{"compound": "GaAl2N3", "space_group": "I4/mmm", "method": "WC", "mean electron effective mass [m_e]": 0.46}